Simulation summary

Task: estimate the r²SCAN result for PbGa2MgN4 [No. 121] (at the lattice parameters of MgGa2SnN4).
Answer: lowest ω_opt(Γ) (< 0 if imaginary) 139.2 cm-1

Task: estimate the r²SCAN result for TaNb2TiC3 [No. 160].
Answer: formation energy from the elements -0.73 eV per atom

Task: estimate the LDA result for TiOs2Pb [Fm-3m].
Answer: formation energy from the elements 0.20 eV per atom

Task: estimate the LDA result for Na2YBiO4 [P2/m].
Answer: formation energy from the elements -2.24 eV per atom

Q: What does r²SCAN+SOC give for Cu3La [No. 166] (at the lattice parameters of SrCu3)?
A: The electronic DOS in a window of about ±0.2 eV centered on the Fermi energy is 0.681 states/eV per atom and the Fermi-surface average of vF is 4.297 10⁵ m/s.

Task: estimate the r²SCAN result for ZnBeS2 [No. 115] (+1.5% (001) biaxial strain).
Answer: volume per atom 17.2 Å³ per atom

Q: What does r²SCANh give for Ge2Si [P-3m1]?
A: The calculated minimum direct energy gap is 1.236 eV.

Q: What does optPBE-vdW give for AlAs [No. 136] (-2.4% [110] uniaxial strain)?
A: The energy difference ΔE with respect to the unstrained lattice is 3.086 meV atom⁻¹ and the uniaxial stress (tension positive) is -1.608 GPa.

Task: estimate the SevenNet-l3i5 (machine-learned potential) result for Au5Pt [No. 65].
Answer: volume per atom 17.6 Å³ per atom

Task: estimate the DD-r²SCANH result for KNbSe2 [P63/mmc] (on the lattice of KNbS2).
Answer: calculated energy gap 1.49 eV

Q: What does GGA-PBEsol give for Mg2CaPAs [No. 156]?
A: The formation energy from the elements is -0.95 eV per atom.

Task: estimate the SevenNet-0 (machine-learned potential) result for GaPdO2 [No. 166].
Answer: C44 39.35 GPa, Poisson's ratio (Voigt–Reuss–Hill average) 0.338, longitudinal wave speed cL in a polycrystal 5.849 km/s, transverse wave speed cT in a polycrystalline solid 2.894 km/s and ΘD (elastic) 426.0 K

Q: What does HISS give for TiSn2Se6 [C2/m] (on the lattice of HfSn2Se6)?
A: The calculated minimum direct energy gap is 1.153 eV.

Task: estimate the PET-MAD-S 1.6 (machine-learned potential) result for Ba6S5Te [No. 12].
Answer: compression modulus 42 GPa

Q: What does DD-PBE0 give for InSc2N3 [No. 164] (+0.5% [0001] uniaxial strain)?
A: The calculated minimum direct energy gap is 2.830 eV.

Q: What does r²SCAN give for MgRb2CsBr5 [No. 71]?
A: The total (electronic + ionic) dielectric constant is 6.5.